DFT results

With r2SCAN-D4//ωB97X-D3(BJ), we obtain for gaseous VS2 (name: vanadium disulfide) (remark: not checked against measurements; the double hybrid and the other functionals disagree) a vertical IP of 8.64 eV. Calculations on V,N-codoped polar orthorhombic Hf<sub>0.5</sub>Zr<sub>0.5</sub>O<sub>2</sub> (Pca2₁) with V on 6.25% of cation sites and N on 3.12% of anion sites (stress-free, one quasi-random Hf15Zr15V2O62N2 cell) with r2SCAN meta-GGA (remark: not checked against measurements) yield an a-axis lattice constant of 5.288 Å, a b-axis lattice constant of 5.032 Å and a c-axis length of 5.070 Å. Calculations on an O atom (bonded to 3 In and 1 Zn; 2.91 Å from the defect) at an O vacancy holding one H (charge +1; as H on metal; the missing O was bonded to 2 In and 1 Ga; nearest metals In at 2.0 Å, In at 2.2 Å, Ga at 2.9 Å, In at 3.3 Å and In at 3.9 Å) in amorphous 4:1:1 indium-gallium-zinc oxide with r2SCAN meta-GGA (remark: such values missed their lab check; a learned potential made the glass; includes a lasting rearrangement of the glass) yield a ¹⁷O C_Q of 2.78 MHz and a quadrupolar asymmetry parameter η<sub>Q</sub> of 0.46. Calculations on ilmenite-structured SrGeO<sub>3</sub> (stress-free, space group R-3) with r2SCAN+rVV10 (remark: not checked against measurements; the ilmenite-type cell's phonons weren't tested) yield an average Sr bond length of 2.467 Å, an effective CN of Sr atoms of 5.5, an average Ge bond length of 1.928 Å and an effective CN of Ge atoms of 6. With r2SCAN meta-GGA, we obtain for an O atom (bonded to 3 In; 3.31 Å from the defect) at interstitial H (charge -1; as H on metal; nearest metals Zn at 1.7 Å, Zn at 1.8 Å, In at 2.4 Å, In at 3.2 Å and Ga at 3.2 Å) in amorphous 4:2:3 indium-gallium-zinc oxide (remark: such values missed their lab check; a learned potential made the glass; usually not the lowest form at this charge; includes a lasting rearrangement of the glass) a ¹⁷O C_Q of 5.60 MHz and a quadrupolar asymmetry parameter η<sub>Q</sub> of 0.32. With transition-state theory on HSE06-D3(BJ)//r2SCAN+rVV10 with a ωB97M-V cluster correction, we obtain for the etch step (*O)3SiF + PF3(g) → (*O)2SiF2 + *OPF2 (PF3 breaking the Si-O back bond) on amorphous SiO<sub>2</sub> with a surface OH density of 4.1 nm⁻² (at the Si that starts bonded to F at 1.58, O at 1.60, O at 1.61 and O at 1.63 Å, whose 1.63 Å bond breaks, 1.45 nm² cell) (remark: r2SCAN+rVV10 missed its lab check on barriers; one patch of a glass that a learned potential made; one site of one small amorphous model; the reference surface relaxed to a lower form; the surface is metastable, as it has a lower form) a log10 reaction rate (s⁻¹ per free site, from gas, 1 Torr, 25 °C) of -28.6, a log10 reaction rate (s⁻¹ per free site, from gas, 1 Torr, 250 °C) of -16.1, a log10 reaction rate (s⁻¹ per free site, from gas, 1 Torr, 600 °C) of -9.3, a log10 k (k in s⁻¹, reaction from the adsorbed state, 25 °C) of -24.6, a log10 k (k in s⁻¹, reaction from the adsorbed state, 250 °C) of -9.4 and a log10 k (k in s⁻¹, reaction from the adsorbed state, 600 °C) of -1.3. Calculations on substitutional Mg on the C site in 4H-SiC [P6<sub>3</sub>mc, #186] (4H polytype, quasi-cubic (k) C site, neutral, Mg relaxed off the site, like an interstitial beside a vacancy, 1e20 defects/cm³, averaged over directions) with PBEsol (partly with r2SCAN force constants) + T-matrix and Boltzmann transport (remark: the same calculation in r2SCAN missed its lab check; from a small supercell, whose images affect the defect strongly) yield a κ<sub>lat</sub>(200 K) of 240 W/m-K, a κ<sub>lat</sub>(400 K) of 107 W/m-K and a κ<sub>lat</sub>(600 K) of 74.8 W/m-K. With PBE0-D3(BJ), we obtain for the gas-phase reaction Ag(hfac)(PMe3) → Ag(hfac) + PMe3 (hfac: hexafluoroacetylacetonato) (remark: not checked against measurements) a BDE at 298 K of 176.1 kJ/mol and an entropy of reaction at 298 K and 1 bar of 149 J/(mol K).